We ran harmonic transition-state theory on r2SCAN+rVV10//rev-vdW-DF2 on the reaction Mo(C6H6)* → Mo* + C6H6* on Mo(110) precovered with 10.7 O per nm² (1.12 nm² cell) (remark: the same calculation in rev-vdW-DF2 missed its lab check on clean surfaces' barriers; the layer has a lower arrangement that the search missed; only an estimate, as no saddle converged) and found that its base-10 logarithm of the forward reaction rate constant in s⁻¹ at 200 °C is -11.6, its base-10 logarithm of the forward reaction rate constant in s⁻¹ at 300 °C is -7.2 and its base-10 logarithm of the forward reaction rate constant in s⁻¹ at 400 °C is -4.1.

We ran dielectric-dependent range-separated hybrid r2SCAN on Li interstitial impurity inside a free-standing trigonal-prismatic (2H) MoTe$_2$ monolayer and found that its ground-state charge for electron chemical potential at midgap is 0.00 e, its maximum stable defect charge q$_{max}$ is 1 e and its minimum stable charge state is -1 e.

When gaseous SiEtF2 (name: ethyldifluorosilicon) is calculated with PBE0-D3(BJ)//ωB97X-D3(BJ) (remark: not checked against measurements), the ionisation energy (vertical) is 8.74 eV, the adiabatic ionization energy is 7.57 eV, the electron affinity (vertical) is 0.82 eV and the vertical detachment energy of the anion is 2.04 eV.

When the tantalum–nitrogen complex (Ta$_{Mo}$–N$_{S}$) in 2H-MoS$_2$ (P6$_3$/mmc, #194) (2H polytype, at the measured lattice, charge 0, Cs symmetry, local vibrational mode: the 2nd highest of 4) is calculated with r²SCAN, the harmonic frequency is 607 cm^-1 and the harmonic wavenumber after ¹⁴N → ¹⁵N isotopic substitution at the defect N atom is 589 cm^-1.

When tantalum silicide (Ta$_3$Si) (P4$_2$/n, #86) is calculated with r2SCAN+rVV10//rev-vdW-DF2, the E$_f$ is -0.49 eV atom⁻¹. When it is measured, the formation enthalpy is -36.9 kcal/mol (298 K).

When (cyclopentadienyl)tris(dimethylamido)hafnium adsorbed on a full inhibitor layer of butanethiol (bound by BuSH → C4H9S* + ½ H2; 5.7 per nm²) on bare ruthenium(0001) (surface cell area 1.57 nm²) is calculated with rev-vdW-DF2//r2SCAN+rVV10 (remark: not checked against measurements), the E$_{ads}$ of the molecule (negative = bound) is -0.59 eV.

We ran rev-vdW-DF2 on CH$_2$CH(O)CH$_2$NC_ad → CH$_2$CHCH$_2$NC_ad + O_ad on δ-Ni$_2$Si (100) (Ni-terminated, axes b < a < c) (remark: not checked against measurements) and found that its surface reaction energy ΔE, each adsorbate in its own cell is -0.75 eV.

When the band of the symmetric C-H stretch of CH3 bonded to Si (3 modes per cell) at the reacting site after the step O-H* + SiMe3Cl → O-SiMe3* + HCl on hydroxylated monoclinic HfO$_2$(-111) with terminal and bridging OH densities of 2.3 and 2.3 nm⁻² respectively (1.3 nm² surface cell) is calculated with r2SCAN+rVV10 (remark: such values missed their lab check in r2SCAN+rVV10; the product may have lower forms), the harmonic vibrational frequency (intensity-weighted average) is 2994 cm^-1, the Morse-estimated fundamental ν$_{01}$ is 2867 cm^-1 and the harmonic frequency of the deuterated isotopologue (D replacing H) is 2152 cm^-1.

We ran r²SCAN on the Σ51 (551)[1-10] symmetric tilt grain boundary in fcc Rh and found that its minimum Rh–Rh separation is 2.37 angstrom.

When O–Si bond cleavage in adsorbed SiO, leaving O* and Si*, on Al$_3$Sc(111) with mixed Al/Sc termination is calculated with optB88-vdW//rev-vdW-DF2 (remark: not checked against measurements), the surface reaction energy ΔE, each adsorbate in its own cell is -1.32 eV.

When an O atom (of a hydroxyl; neighbours Ga at 1.89 Å (which has 4 O), Zn at 2.03 Å (4 O); H at 0.984 Å; 0.98 Å from the defect) at interstitial H (charge +1; as a hydroxyl; nearest metals Ga at 2.3 Å, Ga at 2.4 Å, Zn at 2.6 Å, Zn at 2.6 Å and Ga at 2.9 Å) in amorphous InGaZnO4 (1 eV broadening, energy scale calibrated to ZnO's measured peak) is calculated with LAK with a full core hole on r2SCAN geometries (remark: such values missed their lab check; a learned potential made the glass), the O K-edge absorption threshold (taken at a cross-section of 0.25 Mb) is 533.82 eV, the O K-edge XAS intensity-weighted average energy (IWAE, 528–548 eV) is 539.47 eV, the position of the 1st of 3 absorption peaks at the O K edge is 536.7 eV, the absorption peak position E$_{peak}$ at the O K edge (peak 2 of 3) is 538.6 eV and the photon energy at the 3rd of 3 O K-edge absorption maxima is 546.5 eV.

When SiMe3(NHSiMe3) adsorbed on amorphous SiO2 with 4.1 F per nm² (associative (non-dissociative) adsorption at 0.69 nm⁻²) is calculated with r2SCAN+rVV10 (remark: one small patch, and a learned potential made the glass; the surface is metastable, as it has a lower form), the Q$_{Bader}$(adsorbate), net is 0.05 e and the vacuum-level change caused by the adsorbate is -0.13 eV.